DFT results

Compound	System	Functional	Remark	O K-edge σ_abs at peak 1 of 2 [Mb]	σ_abs at O K-edge peak 2 of 2 [Mb]
low-density non-crystalline InGaZnO4 (mass density 4.75 g/cm³)	O atom (neighbours Zn at 1.91 Å (which has 4 O), Zn at 1.96 Å (4 O), In at 2.09 Å (5 O)), defect-free, quenched sample 2, 1 eV broadening, energy scale calibrated to ZnO's measured peak	LAK with a full core hole on r2SCAN geometries	not checked against measurements; a learned potential made the glass	0.92	0.56